hybrid DFT (HSE06) gives the (100) facet of B19 TiPd (9.1 Å film) (remark: doubtful: it includes the strain energy of another functional's geometry) an E<sub>surf</sub> of 1.85 J/m2. DFT (PBEsol) predicts that the (010) facet of La<sub>3</sub>Al<sub>4</sub>Ge<sub>2</sub> [C2/m, No. 12] (6.5 Å film) has an E<sub>surf</sub> of 1.25 J/m2. PET-OMAD-S (machine-learned potential) predicts that the (100) surface of Li2CN2 [I4/mmm] (5.5 Å film) has an E<sub>surf</sub> of 0.39 J/m2. hybrid DFT (HSE06) gives the (10-10) facet of Zr<sub>6</sub>CN<sub>2</sub> [P-31m, No. 162] (14.7 Å film) (remark: doubtful: it includes the strain energy of another functional's geometry) an E<sub>surf</sub> of 1.98 J/m2. r2SCAN+D3(BJ) gives the (311) facet of α-polonium (8.0 Å film) (remark: doubtful: it includes the strain energy of another functional's geometry) an E<sub>surf</sub> of 0.36 J/m2. r2SCAN+D3(BJ) predicts that the (11-20) surface of BiInO3 [R3c] (8.8 Å film) has an E<sub>surf</sub> of 1.26 J/m2. hybrid DFT (HSE06) predicts that the (110) facet of WIr<sub>2</sub>Al [P4/mmm, No. 123] (6.0 Å film) (remark: doubtful: it includes the strain energy of another functional's geometry) has an E<sub>surf</sub> of 3.25 J/m2. DFT (r2SCAN) predicts that the (100) facet of SrCuZnGe<sub>2</sub> [P4/nmm, No. 129] (8.6 Å film) has an E<sub>surf</sub> of 0.86 J/m2. DFT (r2SCAN) gives the (11-20) surface of La2PtAl [R3m] (9.1 Å film) an E<sub>surf</sub> of 1.07 J/m2. hybrid DFT (HSE06) predicts that the (100) facet of YPd<sub>2</sub>Zn<sub>4</sub> [P4<sub>2</sub>/mnm, No. 136] (7.3 Å film) (remark: doubtful: it includes the strain energy of another functional's geometry) has an E<sub>surf</sub> of 1.44 J/m2. AM05 predicts that the (010) facet of Zn<sub>2</sub>SiF<sub>8</sub> [C2/m, No. 12] (9.7 Å film) (remark: doubtful: it includes the strain energy of another functional's geometry) has an E<sub>surf</sub> of 0.52 J/m2. r2SCAN+SOC gives the (110) facet of W<sub>2</sub>MoGe<sub>2</sub>Si<sub>4</sub> [I4mm, No. 107] (9.1 Å film) (remark: doubtful: it includes the strain energy of another functional's geometry) an E<sub>surf</sub> of 2.14 J/m2. PET-MAD-S 1.6 (machine-learned potential) gives the (110) surface of Hf5Rh4Cu [P4/mmm] (4.6 Å film) an E<sub>surf</sub> of 1.65 J/m2. PET-OMAD-S (machine-learned potential) predicts that the (010) surface of In3Ga2As3Sb2 [Imm2] (8.7 Å film) has an E<sub>surf</sub> of 0.49 J/m2. DFT (r2SCAN) gives the (110) facet of ordered Ba<sub>0.5</sub>Sr<sub>0.25</sub>Ca<sub>0.25</sub> [P4mm, No. 99] (10.1 Å film) an E<sub>surf</sub> of 0.37 J/m2. hybrid DFT (HSE06) predicts that the (10-11) facet of Ir<sub>2</sub>Pd<sub>3</sub> [R-3m, No. 166] (4.7 Å film) (remark: doubtful: it includes the strain energy of another functional's geometry) has an E<sub>surf</sub> of 2.03 J/m2. DFT (r2SCAN) predicts that the (11-20) surface of In2Al3P5 [R3m] (8.0 Å film) has an E<sub>surf</sub> of 0.83 J/m2. hybrid DFT (HSE06) gives the (110) facet of Y<sub>4</sub>ZnAl<sub>3</sub> [P4/mmm, No. 123] (7.5 Å film) (remark: doubtful: it includes the strain energy of another functional's geometry) an E<sub>surf</sub> of 1.20 J/m2. DFT (r2SCAN) gives the (100) surface of RaSr2F6 [I4/mmm] (4.2 Å film) an E<sub>surf</sub> of 0.49 J/m2. DFT (r2SCAN) predicts that the (010) surface of Ru5Rh [Cm] (6.7 Å film) has an E<sub>surf</sub> of 3.46 J/m2. hybrid DFT (HSE06) predicts that the (001) facet of HfAg [P4/nmm, No. 129] (13.1 Å film) (remark: doubtful: it includes the strain energy of another functional's geometry) has an E<sub>surf</sub> of 2.93 J/m2. SevenNet-l3i5 (machine-learned potential) predicts that the (11-20) facet of BaNi<sub>3</sub> [R-3m, No. 166] (10.2 Å film) has an E<sub>surf</sub> of 0.83 J/m2. DFT (LDA) predicts that the (010) facet of HfPtSi<sub>2</sub> [Pmn2<sub>1</sub>, No. 31] (17.1 Å film) (remark: doubtful: it includes the strain energy of another functional's geometry) has an E<sub>surf</sub> of 2.05 J/m2. r2SCAN+rVV10 predicts that the (001) facet of PbAl<sub>2</sub>TiO<sub>6</sub> [C2/c, No. 15] (11.1 Å film) has an E<sub>surf</sub> of 1.15 J/m2.